First-principles data

Crystal, Symmetry, Method, Result
Ti8C5, "R-3m, no. 166", DFT (r2SCAN), "single-axis rms displacement u_rms (Ti, 298 K) 0.056 Å; single-axis rms displacement u_rms (C, 298 K) 0.063 Å"
Cs2AgPbF6, Fm-3m, DFT (r2SCAN), "single-axis rms displacement u_rms (Cs, 298 K) 0.149 Å; single-axis rms displacement u_rms (Ag, 298 K) 0.106 Å; single-axis rms displacement u_rms (Pb, 298 K) 0.109 Å; single-axis rms displacement u_rms (F, 298 K) 0.174 Å"
La2(SeO3)3 (lanthanum selenite), "Pnma, no. 62", DFT (r2SCAN), "single-axis rms displacement u_rms (La, 298 K) 0.087 Å; single-axis rms displacement u_rms (Se, 298 K) 0.091 Å; single-axis rms displacement u_rms (O, 298 K) 0.117 Å"
CaAgAsO4, Cmcm, DFT (r2SCAN), "single-axis rms displacement u_rms (Ag, 298 K) 0.140 Å; single-axis rms displacement u_rms (Ca, 298 K) 0.090 Å; single-axis rms displacement u_rms (As, 298 K) 0.078 Å; single-axis rms displacement u_rms (O, 298 K) 0.110 Å"
GaCr(BO3)2, "R-3, no. 148", r²SCAN+U, "single-axis rms displacement u_rms (Ga, 298 K) 0.056 Å; single-axis rms displacement u_rms (Cr, 298 K) 0.051 Å; single-axis rms displacement u_rms (B, 298 K) 0.061 Å; single-axis rms displacement u_rms (O, 298 K) 0.064 Å"
YAl3O6, "C2/c, no. 15", DFT (r2SCAN), "single-axis rms displacement u_rms (Y, 298 K) 0.062 Å; single-axis rms displacement u_rms (Al, 298 K) 0.060 Å; single-axis rms displacement u_rms (O, 298 K) 0.071 Å"
pyrochlore mercury pyroantimonate, -, DFT (r2SCAN), "single-axis rms displacement u_rms (Hg, 298 K) 0.084 Å; single-axis rms displacement u_rms (Sb, 298 K) 0.052 Å; single-axis rms displacement u_rms (O, 298 K) 0.081 Å"
Li2TaNbO6, "R3, no. 146", DFT (r2SCAN), "single-axis rms displacement u_rms (Li, 298 K) 0.120 Å; single-axis rms displacement u_rms (Ta, 298 K) 0.059 Å; single-axis rms displacement u_rms (Nb, 298 K) 0.060 Å; single-axis rms displacement u_rms (O, 298 K) 0.078 Å"